First-principles data

tetragonal VYLiO4 (P-421m)
functional: the RPA on the spins' coupling (on r2SCAN+U's orbitals)
lead of parallel spins by the RPA: -49 meV per magnetic atom

Cr2O3 (R32)
functional: the RPA on the spins' coupling (on r2SCAN+U's orbitals)
lead of parallel spins by the RPA: -86 meV per magnetic atom